Calculated properties

Calculations on the copper titanium oxide Cu6TiO8 (I422) (element: Ti) with harmonic phonons (r2SCAN+U, with PBEsol+U's Born charges) yield a 1D u_rms(Ti) at 0 K (r2SCAN+U) of 0.0436 Å and a 1D u_rms(Ti) at 298 K (r2SCAN+U) of 0.079 Å.